compound & symmetry & theory & absorption of a small sphere in water (400 to 700 nm) [μm²/μm³] & absorption of a small sphere in water (700 to 1350 nm) [μm²/μm³] \\
\hline
NiPt₆Si₂ & C2/m, #12 & DFT (r2SCAN) & 17 & 3.6 \\